Computed values

OsIrAlSi3 [Aea2], temperature: 300, carriers: holes, doping: 19; r²SCAN; second-best-axis μ<sub>p</sub> at 300 K computed with AMSET 500 cm2/V·s; POP share of the total hole scattering rate at 300 K (pure crystal) 98 %; polar optical phonon scattering rate of holes in the pure crystal at 300 K 12.7 per ps; AMSET-calculated mobility at 300 K for a hole concentration of 10¹⁹ cm⁻³ 326 cm2/V·s; σ (p = 10¹⁹ cm⁻³, 300 K, AMSET) 522 S/cm; p-type PF_max (AMSET, best axis, 300 K) 81.3 μW/(cm K²)